Task: estimate the DFT-r2SCAN result for barium tantalum nitride (Ba2TaN3) in C2/c.
Answer: DOS effective mass of electrons m_de 1.35 m0, lightest principal electron mass 0.70 m0, electron effective mass in the heaviest direction 1.18 m0, interband spacing to the next-higher band at the electron band edge 0.43 eV, valence-band DOS effective mass 4.98 m0 and minimum eigenvalue of the hole effective-mass tensor 1.94 m0